Simulation summary

DFT (LDA) gives a sheet of O3-NiO₂ (N = 2 layers) a cleaving energy of 0.29 J m-2.

optB86b-vdW gives potassium sodium oxide (KNa₇O₄) (P3m1, no. 156) a calculated E_gap of 0.58 eV.

DFT-PBEsol gives a (001)-oriented surface of potassium mercury chloride (K₂HgCl₄) (C2/m, no. 12) (thickness t = 20.6 Å) a specific surface energy of 0.12 J m-2.

DFT-r2SCAN predicts that a nickel substitutional on rhodium (7-fold site) in niobium rhodium arsenide (Nb₄Rh₅As₅) (C2, no. 5) (1 out of 10) has an a of 13.13 angstrom, a b-axis length of 5.938 angstrom, a lattice parameter c of 9.266 angstrom, an average of the 7 shortest interatomic distances from the doping site of 2.467 angstrom and a volumetric strain based on volume per atom of -1.180 %.

When SnO2 (P42/mnm) is measured, the band gap is 3.6 eV (tetragonal). r2SCANh gives rutile SnO₂ a calculated largest energy gap near the Fermi level of 2.628 eV and a calculated E_LUMO − E_HOMO of 2.628 eV.

DFT (LDA) gives niobium tantalum carbide (NbTa₃C₂) (C2/m, no. 12) an electronic DOS in a window of about ±0.4 eV centered on the Fermi energy of 0.344 states/eV per atom.

WC predicts that the (010) surface of FeAsTe (P21/c) (9.1 Å film) has a vacuum work function of 4.89 eV.

AM05 gives a (010)-oriented surface of barium scandium copper telluride (BaScCuTe₃) (P2₁/m, no. 11) (thickness t = 8.5 Å) (remark: doubtful: it includes the strain energy of another functional's geometry) a specific surface energy of 0.44 J m-2.